ordered SrPd2Ga1.5Al0.5 [P-4m2], neutral V_{Sr} center, supercell of 40 atoms
functional: r2SCAN+SOC
density of states within about 0.4 eV of the Fermi level: 0.480 states/eV per atom

PRh4Si [R-3m], Se_{P} center, site fraction 1/4
functional: r2SCAN+D3(BJ)-ATM
density of states within about 0.4 eV of the Fermi level: 0.458 states/eV per atom